First-principles data

formula & symmetry & method & volume per atom [Å³ per atom] \\
\hline
AuBa$_{3}$Ra$_{2}$Sb$_{3}$ & P6$_{3}$/mcm & r2SCAN & 41 \\
ScTi4CoPd14 & P4/mmm & PBEsol & 14 \\
antifluorite Ca$_{2}$Si & - & LAK & 30 \\
TaZn & P6$_{3}$/mmc & r2SCAN & 15 \\
Ag$_{2}$HfO$_{5}$Si & Pna2$_{1}$ & r²SCAN+rVV10 & 13 \\
Co$_{2}$RhSi & Cmcm & r2SCAN & 12 \\
Ru2O3 & Pbcn & r2SCAN & 10 \\
CoPd$_{3}$Sr$_{4}$ & Amm2 & r2SCAN & 28 \\
Mg2BeO3 & Cmc21 & r2SCAN & 10 \\
CaFe$_{2}$MgO$_{5}$ & Cmcm & r²SCAN+U & 10 \\
GaHgI$_{3}$Te & P1 & r²SCAN+rVV10 & 39 \\
Au$_{2}$MoO$_{6}$Ru & P2$_{1}$/m & r²SCAN+U & 16 \\